Computed values

TaN (P6̄m2, #187), Pd interstitial (Pdᵢ) by RPBE on r2SCAN geometries (remark: not checked against measurements; it pushes an atom of N off its site) → E_sol(Pd) vs. bulk Pd 11.34 eV
amorphous Ga₂O₃ with one added In atom, q = +3, EF = Eg/2 above the VBM, average of the lowest-energy sites of all cells by DFT-r2SCAN (remark: not checked against measurements; a learned potential made the glass) → E_sol vs. bulk In -2.38 eV, solution energy (atomic In reference) -4.77 eV
one extra Au atom in 7% F fluorosilicate glass (SiOF), q = -1, EF = Eg/2 above the VBM, average of the lowest-energy sites of all cells by r2SCAN+rVV10 on r2SCAN geometries (remark: not checked against measurements; the glass is a bond-switching model) → E_sol vs. bulk Au 3.83 eV, solution energy (atomic Au reference) 0.02 eV
V₂N (P3̄1m, #162), Ir substituting for N (Ir_N), lowest of the nonequivalent sites, elemental-reference or zero-vacancy-energy bounds for the rich limits, equilibrium with other compounds disregarded by DFT-r2SCAN (remark: not checked against measurements) → solution energy of Ir under V-rich conditions, relative to bulk Ir 3.03 eV, solution energy of Ir under N-rich conditions, relative to bulk Ir 6.31 eV
amorphous Ru₄₆W₂₈N₂₆ with one added Au atom, relaxed from the largest voids, site-averaged by RPBE on r2SCAN geometries (remark: not checked against measurements; a learned potential made the glass; the glass settled further at some sites) → E_sol vs. bulk Au 1.24 eV
HfC (Fm3̄m, #225), Fe substituting for C (Fe_C), chemical-potential range limited by precipitation of the pure elements or by vacancies forming spontaneously, without other compounds as competing phases by PBEsol on r2SCAN geometries (remark: not checked against measurements) → solution energy of Fe under Hf-rich conditions, relative to bulk Fe 4.61 eV, solution energy of Fe under C-rich conditions, relative to bulk Fe 5.83 eV
WN (Pm3̄m, #221), Rh substituting for N (Rh_N) by RPBE on r2SCAN geometries (remark: not checked against measurements) → Rh impurity formation energy, referenced to bulk Rh and N₂ 3.21 eV
TiSi (Pnma, #62), iodine trapped by the silicon vacancy, I adjacent to 7 Ti and 3 Si, including the cost of creating the vacancy, HI as I source with H₂ as by-product, elemental reservoir for the removed Si by RPBE on rescaled r2SCAN geometries (remark: not checked against measurements) → E_sol (no ZPE) 4.60 eV, solution energy E_sol with r²SCAN ZPE 4.62 eV
amorphous Si₃N₄ with one added Cr atom, q = +1, EF = Eg/2 above the VBM, average of the lowest-energy sites of all cells by HSE06 on r2SCAN geometries (remark: not checked against measurements; a learned potential made the glass; the guest binds to a flaw of the glass in some cells; the glass settled further in some cells) → solution energy (atomic Cr reference) -2.17 eV
an extra W atom in hydrogenated amorphous silicon nitride (SiN:H) with 20% H, charge +3, Fermi level at mid-gap, mean over cells' lowest sites by r2SCAN+rVV10 on r2SCAN geometries (remark: not checked against measurements; the glass is a bond-switching model; the glass settled further in some cells) → E_sol vs. bulk W 6.54 eV, solution energy (atomic W reference) -1.82 eV
RhSi (Pnma), Fe on Si's site, rich limits set by the pure elements or spontaneous vacancies, ignoring other compounds by PBEsol on r2SCAN geometries (remark: not checked against measurements) → solution energy of Fe under Rh-rich conditions, relative to bulk Fe 1.28 eV, solution energy of Fe under Si-rich conditions, relative to bulk Fe 3.05 eV
interstitial Pd in a-SiCN:H with 39 at.% H, for q = 0, averaged over cells with only the lowest-energy site of each counted by PBEsol on r2SCAN geometries (remark: not checked against measurements; the glass is a bond-switching model) → E_sol vs. bulk Pd 0.84 eV, solution energy (atomic Pd reference) -3.60 eV